Ba2PtH4 (I4/mmm) | mBEEF (remark: doubtful) | harmonic mean of the directional hole effective masses: 1.121 m₀
orthorhombic In₂Al₂AsSb₃ (Pmm2, #25), in the In₂Ga₂AsSb₃ lattice | PET-OMAD-S (machine-learned potential) (remark: without LO-TO splitting) | maximum zone-center phonon frequency (no LO-TO splitting): 324 cm⁻¹